{"compound": "an isolated pair of neutral Fe and Y atoms", "system": "lowest electronic state found, spin-unrestricted", "method": "scalar-relativistic r2SCAN", "net number of unpaired electrons at 1.2 Å": 1, "net number of unpaired electrons at 1.3 Å": 1, "net number of unpaired electrons at 1.4 Å": 1, "net number of unpaired electrons at 1.5 Å": 1, "net number of unpaired electrons at 1.6 Å": 1}
{"compound": "surface reaction MoO(acac)(ads) → Mo(acac)(ads) + O(ads) on Mo(321)", "system": "acac: acetylacetonate", "method": "optB88-vdW//rev-vdW-DF2", "remark": "this method puts whole depositions too far uphill", "reaction energy E_rxn, non-interacting separate adsorbates [eV]": 0.39}